Formula & Symmetry & System & Method & Remark & Result \\
\hline
clean Ni(111) & - & C atom (in C6H5CoO; bonded to H, 2 C and Co; one of 5 alike) of the adsorbed product of the step CoCp(CO)2 → Co(C5H5)(CO)* + CO*, coverage 1.20 per nm² & RPBE ΔSCF on r2SCAN+rVV10 geometries & its lab check passed, but had no case like this; the product may have lower forms & core-level C 1s binding energy (from the Fermi level, calibrated to one measured line) 284.04 eV \\
ZrN(100) + 14.3 F/nm² (adsorbed on the bare surface) & - & 0.84 nm² cell & RPBE//r2SCAN+rVV10 & a rebuilt layer, which a real surface needn't reach; the slab may be too thin & work function 5.71 eV; change in work function from the unmodified surface 3.59 eV \\
AlN (P63mc) with Te on 2.78% of the N sites (1.3×10²¹ cm⁻³) & - & periodic array of neutral dopants, at the undoped r2SCAN lattice, site symmetry m, no spin-orbit coupling & HSE06 on r2SCAN geometries & not checked against measurements & shift of the conduction band edge on doping (aligned at the host's cores) -0.067 eV; spectral weight kept by the conduction band edge 66 %; share of the conduction band edge on Te 0.9 %; spin splitting of the conduction band edge (minority minus majority) -0.112 eV \\
amorphous InGaZnO$_{4}$ & - & O atom (neighbours Zn at 1.89 Å (which has 4 O), Zn at 1.94 Å (3 O), In at 2.05 Å (4 O), Zn at 2.33 Å (5 O); 3.89 Å from the defect) at an O vacancy with one H 2.7 Å away (charge -1; as H on metal; the missing O was bonded to 1 In and 3 Zn; the metals nearest to the vacant site are In at 1.4 Å, Zn at 2.2 Å, Zn at 2.4 Å, Zn at 3.0 Å and In at 3.2 Å) & r2SCAN ΔSCF & not checked against measurements; a learned potential made the glass; metals trap two of the electrons, and in HSE06 such forms are almost never as stable as charge +1; includes a lasting rearrangement of the glass; without the cell's charged background, about 0.2 eV higher per unit of positive charge & core-level O 1s binding-energy shift (relative to its element's mean in the defect-free film) -0.79 eV \\
the reaction Mo(CH2CHCHCH2)3* → Mo(CH2CHCHCH2)2(CH2CHCCH2)* + H* on Mo(110) precovered with 9.1 NH per nm² & - & 1.75 nm² cell & harmonic transition-state theory on optB88-vdW//rev-vdW-DF2 & the same calculation in rev-vdW-DF2 missed its lab check on clean surfaces' barriers; an adsorbed state may be short-lived; the layer has a lower arrangement that the search missed; may be too fast, as any rise to the separated fragments isn't counted & log10 of the forward rate constant in s⁻¹ (200 °C) 7.6; log10 of the forward rate constant in s⁻¹ (300 °C) 8.6; log10 of the forward rate constant in s⁻¹ (400 °C) 9.3 \\
Si(CH$_{3}$)$_{3}$(OC(CH$_{3}$)(CHC(CH$_{3}$)(O)))* → acac* + Si(CH$_{3}$)$_{3}$* on Pt(111) & - & acac: acetylacetonate & RPBE//rev-vdW-DF2 & - & energy of the transition state relative to the gas-phase reactant 2.14 eV \\
O vacancy whose neighbors include 2 N in place of 2 O, near the interface of a-Al$_{2}$O$_{3}$ on a-InGaZnO$_{4}$ & - & 0.2 Å into the amorphous InGaZnO4 from interface 1 & DFT (r2SCAN) & one site in one model; involves a charge at which two N have bonded as N2 or its anion; the defect moves or rebonds away from this site; includes a wider rearrangement of the stack; an unsure charge correction; its depth differs with its charge; the same calculation in HSE06 missed its lab check & transition level above valence band of amorphous InGaZnO4 (+6/+5) 0.93 eV; transition level above valence band of amorphous InGaZnO4 (+5/+4) 0.95 eV; transition level above valence band of amorphous InGaZnO4 (+4/+3) 1.40 eV \\
rhodium silicide (RhSi) & Pnma & solute Ga atoms, rich limits set by the pure elements or spontaneous vacancies, ignoring other compounds & RPBE on r2SCAN geometries & not checked against measurements & equilibrium activation energy of diffusion as an interstitial, from its most stable site (Rh-rich) 3.81 eV; equilibrium activation energy of diffusion as an interstitial, from its most stable site (Si-rich) 2.23 eV \\
solid Fe(C8H9O2)2 (C8H9O2 has SMILES CCOC([O-])=C1C=CC=C1) & - & molecular crystal, space group P21/c, 4 formula units per primitive cell & r2SCAN+rVV10//rev-vdW-DF2 & the same calculation in rev-vdW-DF2 missed its lab check on differences between like compounds & static sublimation energy (no vibrations) 134.1 kJ/mol; sublimation enthalpy at 298 K (estimated as the static energy minus 2RT) 129.1 kJ/mol \\
gas-phase conversion of Ti(CH$_{3}$)Cl$_{3}$ to Ti(HCOO)(CH$_{3}$)Cl$_{2}$ via protonolysis by HCOOH with release of HCl & - & - & ωB97X-D3(BJ) & - & reaction entropy at 298 K and 1 bar -15.2 J/(mol K); zero-point contribution to the reaction enthalpy -11.2 kJ/mol \\
interstitial O in amorphous In-Ga-O with an In/Ga atomic ratio of 3/1 & - & at a site where it rests at charge 0 as a peroxide ion, with O bonded to In at 2.09 Å, In at 2.23 Å, and O bonded to In at 2.20 Å, In at 2.22 Å & DFT (r2SCAN) & a learned potential made the glass; not checked against measurements, and a related check on crystals missed; a single hole may be bound too weakly; one site in one model & transition level below conduction band (-1/-2) 0.78 eV; transition level above valence band (-1/-2) 0.47 eV \\
β-silicon nitride & - & Ta$_{i}$, net spin 1 μB at charge 0 and 0 μB at charge -1, in a metastable form at charge -1 & HISS & one charge is never the lowest (negative U); such values missed their lab check & relaxation energy (charge 0, from the geometry of charge -1) 0.50 eV; Huang Rhys factor (charge 0, from the geometry of charge -1) 5.8; effective phonon energy (charge 0, along the 0/-1 configuration coordinate) 69 meV; relaxation energy (charge -1, from the geometry of charge 0) 0.47 eV; Huang Rhys factor (charge -1, from the geometry of charge 0) 5.6; effective phonon energy (charge -1, along the 0/-1 configuration coordinate) 66 meV \\
gaseous Zr(OMe)4(PH3) & - & name: tetramethoxo(phosphine)zirconium & r2SCAN-D4//ωB97X-D3(BJ) & not checked against measurements & vertical ionization energy 8.24 eV; adiabatic ionization energy (the cation is in loosely held pieces) 7.48 eV \\
Si & Fd-3m & ordered alloy with Se on 1 of 16 Si sites, neutral Si15Se cell of symmetry R3m, in tension along [111], other stresses relaxed & DFT (r2SCAN) & the cell distorts with no load, and only one orientation of that was followed; a metastable form, as the cell has a lower one with no load & distance between the Si-Si neighbours that the load stretches most (at 0% tensile strain) 2.370 Å; distance between the Si-Si neighbours that the load stretches most (at 1% tensile strain) 2.385 Å; distance between the Si-Si neighbours that the load stretches most (at 2.5% tensile strain) 2.409 Å; distance between the Si-Si neighbours that the load stretches most (at 5% tensile strain) 2.453 Å; distance between the Si-Si neighbours that the load stretches most (at 7.5% tensile strain) 2.501 Å; distance between the Si-Si neighbours that the load stretches most (at 10% tensile strain) 2.562 Å \\
amorphous oxide of In and Ga in the atomic ratio 1:1 & - & O atom (bonded to 1 In and 2 Ga; 2.75 Å from the defect) at interstitial H (charge -1; as H on metal; nearest metals Ga at 1.5 Å, Ga at 2.6 Å, Ga at 2.9 Å, In at 2.9 Å and Ga at 3.0 Å) & DFT (r2SCAN) & such values missed their lab check; a learned potential made the glass; usually not the lowest form at this charge; includes a lasting rearrangement of the glass & quadrupole coupling C_Q of ¹⁷O 6.09 MHz; field-gradient asymmetry η 0.29 \\
bare α-quartz SiO2(0001), closed by siloxane bridges & - & etch step (*O)2SiF2 + HF(g) + H2O(g) → (*O)SiF3 + *OH + H2O(g) (HF breaking the Si-O back bond, with H2O as the proton's relay; once the site has reacted with 2 HF), 1.44 nm² cell & HSE06-D3(BJ)//r2SCAN+rVV10 & one edge is a state of the slab's back & theoretical gap of the thin slab with its surface states (before the step) 7.52 eV; highest occupied level of the slab (before the step, relative to vacuum) -9.76 eV; lowest unoccupied level of the slab (before the step, relative to vacuum) -2.25 eV; theoretical gap of the thin slab with its surface states (at the transition state) 7.16 eV; theoretical gap of the thin slab with its surface states (after the step, with any gaseous product gone) 7.44 eV; highest occupied level of the slab (after the step, with any gaseous product gone, relative to vacuum) -9.56 eV \\
zinc-blende boron phosphide & F$\bar{4}$3m & Co$_{i}$, charge +1, 2 unpaired electrons, no free-carrier scattering & PBEsol (partly with r2SCAN force constants) + T-matrix and Boltzmann transport & the same calculation in r2SCAN missed its lab check on dopants that give free carriers; leaves out scattering by the defect's spin or reorientation; from a small supercell, whose images affect the defect strongly & threshold defect concentration (lowering the lattice thermal conductivity at 300 K by 10%) 1.8e+18 cm⁻³; threshold defect concentration (lowering the lattice thermal conductivity at 300 K by 50%) 4e+19 cm⁻³ \\
single interstitial W atom in a-Si$_{4}$O$_{5}$N$_{2}$ & - & charge 0, mean over cells' lowest sites & DFT (r2SCAN) & this method missed its lab check; a learned potential made the glass & distance from W to its nearest atom 1.98 Å \\
amorphous oxide of Ga and Zn in the atomic ratio 1:5 & - & Zn atom (bonded to 3 O and 1 H; to 4 O without the defect; 1.76 Å from the defect) at an O vacancy holding two H (charge +2; as one H on metal and a hydroxyl; the missing O was bonded to 4 Zn; nearest metals Zn at 1.9 Å, Zn at 1.9 Å, Zn at 2.3 Å, Zn at 2.9 Å and Zn at 3.1 Å) & HSE06 on r2SCAN geometries & such values missed their lab check; a learned potential made the glass & quadrupole coupling C_Q of ⁶⁷Zn -24.3 MHz \\
InAlP2 & P-4m2 & Ca on In's site & hybrid DFT (HSE06) & - & distance from the Ca atom to its nearest neighbour, P (charge 0) 2.70 Å; displacement of the Ca atom from the lattice site (charge 0) 0.23 Å; distance from the Ca atom to its nearest neighbour, P (charge -1) 2.68 Å; displacement of the Ca atom from the lattice site (charge -1) 0.01 Å \\
wurtzite ZnO & P63mc & N on O's site next to Na on Zn's site, charge +4, C1 symmetry, local vibrational mode: the 2nd highest of 5 found about its light atoms, mainly a stretch of O-N & DFT (r2SCAN) & further local modes may be missing & share of the mode's kinetic energy (on the defect's N) 0.63; share of the mode's kinetic energy (on an O 1.27 Å from the defect's N) 0.35; share of the mode's kinetic energy (on an O 1.25 Å from the defect's N) 0.02; angle of the motion from the c axis (for the defect's N) 84 degrees \\
CO adsorbed on the clean Re(0001) surface & - & coverage 0.95 per nm², intact & rev-vdW-DF2 & - & shortest bond from adsorbate C to surface Re 2.16 Å \\
bare (10$\bar{1}$0)-oriented GaN surface & - & ordered monolayer of the alcohol C4H10O (R-OH → RO* + H*, R = butyl, H* on a surface anion), 3.04 molecules per nm², 1 per cell & rev-vdW-DF2 & not checked against measurements & reaction energy per molecule (from the uncoated surface and the gas, negative if favourable) -2.82 eV; reaction energy per area (from the uncoated surface and the gas, negative if favourable) -8.6 eV/nm² \\
gaseous Ni(OH)(hfac) & - & name: (hexafluoroacetylacetonato)(hydroxo)nickel & r2SCAN-D4//ωB97X-D3(BJ) & not checked against measurements; an electronic state is unsure; this method's vertical and adiabatic electronic energies are in an impossible order, so at least one is poor & vertical ionization energy 9.28 eV \\